Calculated properties

At the r2SCAN+rVV10 level, monoclinic Ga2RuO3(O2)2 in C2/m shows a maximum local magnetic moment of 0.56 μB, a magnetisation μ0M of 0.00 T and an energy change from FM to the most stable non-FM ordering of -54 meV per magnetic atom.
According to r2SCAN, hexagonal MgRu5 in P63/mcm (remark: the magnetic order is undecided) has a maximum local magnetic moment of 0.55 μB, a magnetisation μ0M of 0.00 T, an unsigned degree of spin polarisation at EF of 0.00 % and an energy change from FM to the most stable non-FM ordering of -2 meV per magnetic atom.
According to r2SCAN+U, monoclinic CrP2O7 in P21 has a maximum local magnetic moment of 1.77 μB and a magnetisation μ0M of 0.20 T.
At the r2SCAN level, tetragonal Cu2ZrO4 in I41/a shows a maximum local magnetic moment of 0.61 μB, a magnetisation μ0M of 0.00 T and an energy change from FM to the most stable non-FM ordering of -4 meV per magnetic atom.
At the r2SCAN level, rhombohedral K3Ir2O6F3 in R-3c shows a maximum local magnetic moment of 0.61 μB, a magnetisation μ0M of 0.00 T and an energy change from FM to the most stable non-FM ordering of -113 meV per magnetic atom.
At the r2SCAN level, hexagonal DyCo4B in P6/mmm (remark: 4f moments left out; the magnetic order is undecided) shows a maximum local magnetic moment of 1.97 μB, a magnetisation μ0M of 0.77 T, an unsigned degree of spin polarisation at EF of 51 % and an energy change from FM to the most stable non-FM ordering of 1 meV per magnetic atom. In experiments on DyCo4B (P6/mmm), the saturation moment per atom is 1.03 μB (CeCo4B type, 4.2 K).
At the r2SCAN level, monoclinic Li2MgTc2O6 in P21 shows a maximum local magnetic moment of 1.30 μB and a magnetisation μ0M of 0.00 T.
At the r2SCAN+rVV10 level, triclinic Bi7CoO6(BO3)4 in P1 (remark: the magnetic order is undecided) shows a maximum local magnetic moment of 2.70 μB and a magnetisation μ0M of 0.00 T.
According to r2SCAN, Ca2Cu5N3 in Pmm2 has a maximum local magnetic moment of 0.25 μB, a magnetisation μ0M of 0.01 T and an unsigned degree of spin polarisation at EF of 3 %.
According to r2SCAN, Sc2Fe3Si3 in P21/m (remark: the magnetic order is undecided) has a maximum local magnetic moment of 2.77 μB, a magnetisation μ0M of 0.55 T and an unsigned degree of spin polarisation at EF of 5 %.
According to r2SCAN, monoclinic Pd3Ge2O5 in C2/m (remark: the magnetic order is undecided) has a maximum local magnetic moment of 0.30 μB, a magnetisation μ0M of 0.05 T and an unsigned degree of spin polarisation at EF of 13 %.
According to r2SCAN, rhombohedral MnFeO3 in R3 has a maximum local magnetic moment of 3.84 μB, a magnetisation μ0M of 0.24 T and an energy change from FM to the most stable non-FM ordering of -224 meV per magnetic atom.
According to r2SCAN, Ga2RuO6 in P321 has a maximum local magnetic moment of 1.16 μB, a magnetisation μ0M of 0.26 T, an unsigned degree of spin polarisation at EF of 100 % and an energy change from FM to the most stable non-FM ordering of 27 meV per magnetic atom.
At the r2SCAN+U level, monoclinic CuCoInO4 in P21/c shows a maximum local magnetic moment of 2.79 μB, a magnetisation μ0M of 0.00 T and an energy change from FM to the most stable non-FM ordering of -70 meV per magnetic atom.
According to r2SCAN, cubic VWCr2 in Fm-3m has a maximum local magnetic moment of 1.13 μB, a magnetisation μ0M of 0.15 T and an unsigned degree of spin polarisation at EF of 35 %.
According to r2SCAN, Sc2Cr3S12 in C2/m has a maximum local magnetic moment of 2.81 μB, a magnetisation μ0M of 0.00 T and an energy change from FM to the most stable non-FM ordering of -3 meV per magnetic atom.